Calculated properties

CsLi₂BiBr₆ [No. 148], (101̄0) in-plane biaxial strain of +1%
functional: DFT-PBEsol
strain energy: 0.543 meV atom⁻¹
average in-plane stress (σxx + σyy)/2 (tensile > 0): 0.239 GPa

CsMg₄P₂As [No. 123]
functional: B3LYP
calculated Eg (direct): 2.717 eV

Sr₂CdBi₂ [No. 36]
functional: r2SCAN+SOC
atomic volume: 35.7 Å³/atom

BaSr2CaSeS3 [Pm]
functional: DFT-HSE06
remark: doubtful: it includes the strain energy of another functional's geometry
excess enthalpy over a mechanical mixture of P2/m BaSr₂CaSe₄ and P2/m BaSr₂CaS₄: 11.63 meV atom⁻¹

HgHfBr₆ [No. 148]
functional: DFT-r2SCAN
softest optical mode frequency at q = 0 (negative if unstable): 22.91 cm^-1
mean high-frequency relative permittivity: 5.177
long-wavelength refractive index n∞ averaged over polarisation directions: 2.275

ordered Mg₀.₂Cd₀.₄Zn₀.₄O [No. 160]
functional: DFT-HSE06
a-axis lattice constant: 3.347 Å
cell length c: 41.91 Å
density ρ: 5.635 g/cm^3
avg. NN distance rNN: 2.007 Å
distance from cadmium to the closest atom in its first coordination shell: 2.150 Å
maximum first-shell bond length around cadmium: 2.192 Å

Y2In2S [R-3m], +2% biaxial strain in the (0001) plane, other dimensions held
functional: DFT-r2SCAN
remark: without LO-TO splitting
highest Γ-point phonon frequency: 299 cm^-1

Zr4AuCu [Cmmm]
functional: vdW-DF3-opt2
calculated band gap: 0.00 eV

CrGe [P213], +1.5% biaxial strain in the (001) plane
functional: HISS
remark: doubtful
strain energy: 1.540 meV atom⁻¹
average in-plane stress (σxx + σyy)/2 (tensile > 0): 0.919 GPa

ordered Mg₀.₅Zn₁.₅YSi₂ [No. 69]
functional: DFT (LDA)
remark: doubtful: the cell and its end members may not have kept one structure
excess enthalpy over a mechanical mixture of P4/mmm Mg₂YSi₂ and P4/mmm Zn₂YSi₂: 2.970 meV atom⁻¹

ScZrCu₂ [No. 99]
functional: DFT-PBEsol
E_form: -0.12 eV per atom

MoN [No. 194]
functional: MACE-MPA-0 (machine-learned potential)
remark: without LO-TO splitting
highest Γ-point phonon frequency: 622 cm^-1

Nb₁₁Os [No. 71]
functional: GFN1-xTB (tight binding)
softest optical mode frequency at q = 0 (negative if unstable): 76.73 cm^-1

Hf₂ZrS₄Se₂ [No. 8]
functional: r2SCAN+rVV10
calculated band gap: 1.13 eV

Ir₂Au [No. 139], fixed Ir₂Pt cell
functional: DFT-PBEsol
density of states N(E) averaged over approximately EF ± 0.2 eV: 1.007 states/eV per atom
⟨vF⟩: 4.192 10⁵ m/s
polarization-averaged intraband plasma energy: 6.433 eV
unscreened plasma energy in the basal plane: 6.368 eV
Drude ħω_p (c-axis component): 6.561 eV
directionally averaged resistivity–mean free path product: 6.017 10⁻¹⁶ Ω m²

Al₄NAs₂P [No. 156]
functional: GFN1-xTB (tight binding)
remark: without LO-TO splitting
highest Γ-point phonon frequency: 567 cm^-1

Bi₂GeO₅ [No. 36], (100) in-plane biaxial strain of -0.75%
functional: HSE12s
calculated Eg (direct): 4.090 eV
measured: Bi2GeO5 (orthorhombic, Cmc21): optical gap = 3.35 eV (powder, nanostructure, from absorption edge near 370 nm, nanosheet microflowers, UV-vis diffuse reflectance)

CuYIn [No. 194]
functional: DFT-PBEsol
E_form: -0.40 eV per atom

ScAgSe₂ [No. 12]
functional: DFT-HSE06
calculated Eg (direct): 2.222 eV

In4AlSb5 [I-4m2], +2.25% shear strain between [110] and [001]
functional: vdW-DF2
remark: without LO-TO splitting
highest Γ-point phonon frequency: 269 cm^-1

ScRuNiAl [No. 216]
functional: DFT-r2SCAN
a-axis lattice constant: 6.090 Å
density ρ: 6.814 g/cm^3
avg. NN distance rNN: 2.637 Å

SrMgAgBi [No. 216]
functional: DFT-r2SCAN
remark: doubtful
density of states N(E) averaged over approximately EF ± 0.2 eV: 0.102 states/eV per atom

Ga₂Ge₂O₇ [No. 12]
functional: DFT (LDA)
directionally averaged hole effective mass (harmonic mean): 1.924 mₑ

Zr₂GeN [No. 194]
functional: SevenNet-l3i5 (machine-learned potential)
bulk modulus: 182 GPa